| Compound | Method | Remark | Hole barrier from the first layer into the second [eV] |
|---|---|---|---|
| β-Ga2O3/β-Al0.75In0.25GaO3 on β-Al0.75In0.25GaO3(−201) | a dielectric-dependent hybrid with spin–orbit coupling | this method failed a lab check: barrier for holes | -0.069 |